Simulation summary

Formula & Symmetry & Method & Result \\
\hline
MgMoO6Zr & P42nm & DFT (r2SCAN) & size of the Zr NMR quadrupolar coupling CQ 21.3 MHz; highest-frequency Zr NQR line 6.25 MHz; electric field gradient (EFG) Vzz at molybdenum nuclei -3.59 ×10²¹ V/m²; Mo quadrupolar asymmetry parameter ηQ 0.31; size of the Mo NMR quadrupolar coupling CQ 1.91 MHz; highest-frequency Mo NQR line 0.562 MHz \\
KLiNpTe3 & P21/m & r2SCAN+rVV10 & size of the Li NMR quadrupolar coupling CQ 0.028 MHz; highest-frequency Li NQR line 0.016 MHz \\
CLa2MgSb & P4/mmm & DFT (r2SCAN) & size of the Sb NMR quadrupolar coupling CQ 167 MHz; highest-frequency Sb NQR line 50.0 MHz \\
Cl4CuRb & C2/c & r2SCAN+rVV10 & size of the Cu NMR quadrupolar coupling CQ 73.4 MHz; highest-frequency Cu NQR line 36.7 MHz \\
C13H13NO3S & P21 & r2SCAN+rVV10 & size of the S NMR quadrupolar coupling CQ 3.96 MHz; highest-frequency S NQR line 2.02 MHz \\
Ge3MgPt4Sr2 & P-4m2 & DFT (r2SCAN) & size of the Mg NMR quadrupolar coupling CQ 3.32 MHz; highest-frequency Mg NQR line 0.997 MHz \\
Ba2Sr2Sn15 & R-3m & DFT (r2SCAN) & size of the Sr NMR quadrupolar coupling CQ 24.3 MHz; highest-frequency Sr NQR line 4.05 MHz \\
C24H24CuN6O8S2 & P-1 & r2SCAN+rVV10 & size of the S NMR quadrupolar coupling CQ 3.00 MHz; highest-frequency S NQR line 1.61 MHz \\
Au10MgSr & Pmmm & DFT (r2SCAN) & size of the Mg NMR quadrupolar coupling CQ 9.73 MHz; highest-frequency Mg NQR line 2.80 MHz \\
CuGdOSe & P4/nmm & DFT (r2SCAN) & size of the Cu NMR quadrupolar coupling CQ 2.34 MHz; highest-frequency Cu NQR line 1.17 MHz; electric field gradient (EFG) Vzz at oxygen nuclei 0.79 ×10²¹ V/m²; O quadrupolar asymmetry parameter ηQ 0.00; size of the O NMR quadrupolar coupling CQ 0.490 MHz; highest-frequency O NQR line 0.147 MHz \\
BrZr & R-3m & r2SCAN+rVV10 & size of the Br NMR quadrupolar coupling CQ 33.9 MHz; highest-frequency Br NQR line 17.0 MHz \\
Au2CuMn & P4/mmm & DFT (r2SCAN) & size of the Cu NMR quadrupolar coupling CQ 4.69 MHz; highest-frequency Cu NQR line 2.35 MHz \\